Formula & Symmetry & Method & Remark & Result \\
\hline
praseodymium(III) oxide (Pr$_2$O$_3$) & Ia-3 & DFT (r2SCAN) & 4f levels left out & computed E$_g$ (direct) 4.11 eV \\
CsCeTe$_4$ & P4/nbm & hybrid DFT (HSE06) & - & computed E$_g$ (direct) 1.76 eV \\
Pb$_2$VOF$_6$ & C2/c & hybrid DFT (HSE06) & - & computed E$_g$ (direct) 3.99 eV; computed band gap in the presence of spin-orbit coupling 3.91 eV \\
C$_{14}$H$_{13}$CuN$_3$OS & P-1 & hybrid DFT (HSE06) & - & computed E$_g$ (direct) 2.96 eV \\
UOIBr$_2$ & C2/m & hybrid DFT (HSE06) & - & computed E$_g$ (direct) 1.62 eV \\
(H3O)(HF)3F & P-1 & hybrid DFT (HSE06) & - & computed E$_g$ (direct) 9.95 eV; computed band gap in the presence of spin-orbit coupling 9.81 eV \\
RbKB$_2$Br$_8$ & R-3 & hybrid DFT (HSE06) & - & computed E$_g$ (direct) 5.91 eV; computed band gap in the presence of spin-orbit coupling 5.78 eV; computed min. direct gap (incl. SOC) 5.78 eV \\
Hg$_2$PaBr$_4$ & C2/m & hybrid DFT (HSE06) & - & computed E$_g$ (direct) 1.38 eV \\
Sr$_2$YPaN$_4$ & P2/m & hybrid DFT (HSE06) & - & computed E$_g$ (direct) 1.91 eV; computed band gap in the presence of spin-orbit coupling 1.63 eV; computed min. direct gap (incl. SOC) 1.74 eV \\
CsKGeBr$_4$ & I4mm & r2SCAN+rVV10 & - & computed E$_g$ (direct) 1.30 eV \\
Ba$_3$PuTi$_2$O$_9$ & P-3m1 & r2SCAN+U & - & computed E$_g$ (direct) 2.00 eV; computed band gap in the presence of spin-orbit coupling 1.91 eV \\
CsRb$_2$ZnF$_6$ & P2$_1$/c & hybrid DFT (HSE06) & - & computed E$_g$ (direct) 0.93 eV \\
CsTl$_2$AlF$_6$ & R-3m & hybrid DFT (HSE06) & - & computed E$_g$ (direct) 5.75 eV; computed band gap in the presence of spin-orbit coupling 5.56 eV; computed min. direct gap (incl. SOC) 5.56 eV \\
CsNaTe & P4/nmm & GW (G₀W₀@r2SCAN) & - & computed E$_g$ (direct) 3.94 eV; quasiparticle renormalization factor Z at the VBM 0.78; renormalisation factor Z at the conduction-band minimum 0.82; computed band gap in the presence of spin-orbit coupling 3.60 eV; computed min. direct gap (incl. SOC) 3.71 eV \\
Na2AgPuBr6 & P21/c & r2SCAN+U & - & computed E$_g$ (direct) 1.77 eV; computed band gap in the presence of spin-orbit coupling 1.68 eV \\
CaCu3O4 & Pm-3n & hybrid DFT (HSE06) & - & computed E$_g$ (direct) 2.79 eV \\